Calculated properties

formula & system & method & remark & result \\
\hline
pristine Co(0001) & tetrakis(ethylmethylamido)hafnium adsorbed, 1.47 nm² cell & r2SCAN+rVV10 & - & Δμz of the cell on adsorption, with z along the outward normal and positive meaning positive end outward 1.26 e Å; Δφ on adsorption -1.54 eV; vibrational zero-point term in the adsorption energy 0.07 eV; ΔS_ads^harm at 250 °C, 1 bar -301 J/(mol K) \\
hydroxyl-covered hexagonal La2O3(0001) (OH coverage 10.0 nm⁻²) & bis(ethylcyclopentadienyl)ruthenium adsorbed, 1.20 nm² cell & r2SCAN+rVV10 & the slab has a lower form; the surface has many forms, and lower ones may exist & Δμz of the cell on adsorption, with z along the outward normal and positive meaning positive end outward 0.10 e Å; vibrational zero-point term in the adsorption energy 0.03 eV; ΔS_ads^harm at 250 °C, 1 bar -188 J/(mol K) \\
clean (001) surface of C54-TiSi2 & H2 adsorbed on a full inhibitor layer of ethanol (bound by EtOH → C2H5O* + H*; 5.1 per nm²), 1.57 nm² cell & r2SCAN+rVV10 & the reference surface relaxed to a lower form; the slab has a lower form & Δμz of the cell on adsorption, with z along the outward normal and positive meaning positive end outward 0.00 e Å; Δφ on adsorption 0.00 eV; vibrational zero-point term in the adsorption energy 0.02 eV; ΔS_ads^harm at 250 °C, 1 bar -39 J/(mol K) \\
amorphous HfO2 with 6.7 OH per nm², carrying the product of O-H* + MoOF4 → O-MoOF3* + HF & H2 adsorbed, 1.19 nm² cell & r2SCAN+rVV10 & one patch of a glass that a learned potential made; the precursor's own reaction is doubtful & Δμz of the cell on adsorption, with z along the outward normal and positive meaning positive end outward 0.00 e Å; vibrational zero-point term in the adsorption energy 0.06 eV; ΔS_ads^harm at 250 °C, 1 bar -77 J/(mol K) \\